formula  case  method  remark  DOS(EF) of cation plane 7 [per eV per cation]  DOS(EF) of cation plane 8 [per eV per cation]
a shorted capacitor of wurtzite GaN (0001) between O-ended IrO2(101) electrodes  8 cation planes thick, rutile IrO2 strained to fit the film, single domain, planes counted from the interface that the polarization points away from  r2SCAN+rVV10  not checked against measurements; the electrode is strained by up to 5.6%; an interface reacted  0.0071  0.036
MFM capacitor at V = 0 (film: Pca21 Hf0.5Zr0.5O2 (001), both electrodes: TiB2 (0001) with B termination)  8 cation planes thick, ordered alloy, AlB2-type TiB2 strained to fit the film, abrupt single-domain model, polarization counted from cubic fluorite, planes counted from the interface that the polarization points away from  r2SCAN+rVV10  not checked against measurements  0.0026  0.061
shorted FeCAP made of (001)-oriented Pca21 Hf0.5Zr0.5O2 and W(110) electrodes  8 cation planes thick, ordered alloy, bcc W strained to fit the film, abrupt single-domain model, polarization counted from cubic fluorite, with 1/2 O added and 1/2 H added for each outermost cation at its top interface, polarized away from the top interface, planes counted from the interface that the polarization points away from  r2SCAN+rVV10  not checked against measurements  0.0089  0.23
shorted MIM capacitor with a wurtzite Al0.67Sc0.33N(0001) dielectric and Nb(110) electrodes  8 cation planes thick, ordered alloy with zigzag chains of the rarer cation, bcc Nb strained to fit the film, abrupt single-domain model, planes counted from the interface that the polarization points away from  r2SCAN+rVV10  not checked against measurements; the electrode is strained by up to 5.1%  0.012  0.058